{"formula": "Ca4MgAu", "sg": "F-43m", "case": "Ag substituting for Mg, 1 in 4", "xc": "r2SCAN", "unit-cell parameter a [angstrom]": 14.54, "average distance from the dopant site to its 12 nearest neighbors [angstrom]": 3.481, "ΔV/V (per-atom volumes) [%]": -1.949}
{"formula": "tetragonal SrPdZnGe₂", "sg": "I-4m2, #119", "xc": "r2SCAN", "unit-cell parameter a [angstrom]": 4.315, "length of lattice vector c [angstrom]": 10.61}